Computed values

Within PBE+D4, CdSeTeZn (space group Pmm2) (-2% uniaxial strain along [010]) is found to have a directionally averaged hole effective mass (harmonic mean) of 0.167 m_e, a strain-induced change in total energy of 2.035 meV per atom and a uniaxial stress (+ tensile, − compressive) of -1.052 GPa.
Within GGA-PBE, Mg5O6Sn (space group C2/m) is found to have a directionally averaged hole effective mass (harmonic mean) of 1.470 m_e.
Within r²SCAN, MgSSe3Zn3 (space group Pm) (-1% biaxial strain in the (001) plane) is found to have a directionally averaged hole effective mass (harmonic mean) of 0.376 m_e, a strain-induced change in total energy of 1.089 meV per atom and a ⟨σ∥⟩ (tension positive) of -0.749 GPa.
Within GGA-PBEsol, GeOs4Si3 (space group R3) (-1.5% biaxial strain in the (11-20) plane) (remark: doubtful) is found to have a directionally averaged hole effective mass (harmonic mean) of 1.292 m_e.
Within rSCAN, HfO7TiY2 (space group Cm) is found to have a directionally averaged hole effective mass (harmonic mean) of 1.592 m_e.
Al2GeSiO7 (space group Cm) was studied in r²SCAN (remark: doubtful), where its directionally averaged hole effective mass (harmonic mean) equals 1.963 m_e.
Within LAK, Br2PbSbSc (space group P-6m2) is found to have a directionally averaged hole effective mass (harmonic mean) of 2.127 m_e.
Within LAK, GeHfO4 (space group P21/c) is found to have a directionally averaged hole effective mass (harmonic mean) of 1.855 m_e.
Within GGA-PBE, AuBrIK (space group R3m) (at 1.5 GPa) is found to have a directionally averaged hole effective mass (harmonic mean) of 0.328 m_e.
Within GGA-PBE, AlGa3In2N6 (space group P3m1) (-1.6% biaxial strain in the (11-20) plane) is found to have a directionally averaged hole effective mass (harmonic mean) of 0.441 m_e, a strain-induced change in total energy of 6.453 meV per atom and a ⟨σ∥⟩ (tension positive) of -4.957 GPa.
Within PBE+rVV10L, CaMgNH (space group I-4m2) (on the lattice of CaMgNF) is found to have a directionally averaged hole effective mass (harmonic mean) of 1.064 m_e.
SnSiO4 (space group Cmmm) (+1% biaxial strain in the (010) plane) was studied in r²SCAN+rVV10, where its directionally averaged hole effective mass (harmonic mean) equals 1.352 m_e, its strain-induced change in total energy equals 4.520 meV per atom and its ⟨σ∥⟩ (tension positive) equals 7.608 GPa.
Al2LaO6Y (space group P3m1) was studied in WC (remark: doubtful), where its directionally averaged hole effective mass (harmonic mean) equals 1.696 m_e.
Within TPSS, Mg3SSe7Zn5 (space group Pm) (+3% biaxial strain in the (010) plane) is found to have a directionally averaged hole effective mass (harmonic mean) of 0.329 m_e.
Ga3N4Y (space group Pc) was studied in vdW-DF-cx (remark: doubtful), where its directionally averaged hole effective mass (harmonic mean) equals 0.534 m_e.
Within GGA-PBE, InGa2AlO6 (space group Cm) (-0.8% biaxial strain in the (001) plane) is found to have a directionally averaged hole effective mass (harmonic mean) of 5.359 m_e, a strain-induced change in total energy of 1.116 meV per atom and a ⟨σ∥⟩ (tension positive) of -1.620 GPa.